Simulation summary

Crystal & Space group & Theory & Result \\
\hline
Ni-Pd-Ag compound Ni2Pd6Ag & No. 187 & r²SCAN & electric field gradient Vzz at Ni 2.32 ×10²¹ V/m²; (Vxx − Vyy)/Vzz at the Ni site 0.00; magnitude of CQ(Ni) 9.09 MHz; frequency of the uppermost Ni NQR line 4.55 MHz; electric field gradient Vzz at Ag -2.10 ×10²¹ V/m²; (Vxx − Vyy)/Vzz at the Ag site 0.00 \\
europium rhodium iridium silicide (EuRhIrSi2) & No. 119 & r²SCAN & Eu-projected spin moment magnitude from a calculation with spin-orbit coupling 6.65 μ_B \\
Cs3SbF8 & No. 186 & HSE06 & calculated minimum direct band gap 5.07 eV; calculated electronic band gap Eg with SOC included 5.06 eV; calculated Eg^dir (with SOC) 5.06 eV \\
Ba-Pt-Cu-Al compound BaPtCuAl5 & No. 44 & r²SCAN & real part of the dielectric function at 633 nm 1.9; imaginary part of the dielectric function at 633 nm 22 \\